Computed values

[PBEsol ΔSCF on r²SCAN+rVV10 geometries] SiO2(101) (α-cristobalite, single SiOH: 4.9 nm⁻²), C atom (in C8H21HfN2; bonded to 2 H, N and C; C-N 1.46 Å, C-C 1.53 Å; one of 3 alike) of the adsorbed product of the step O-Hf(NEt2)3* → O-HfH(NEt2)2* + EtN=CHMe (earlier: Hf(NEt2)4 binds at O-H and loses NEt2 as HNEt2), surface coverage 0.61 nm⁻² (remark: its lab check passed, but had no case like this; the product may have lower forms): BE(C 1s) relative to E_vac of the surface prior to adsorption (single-line experimental calibration) = 290.57 eV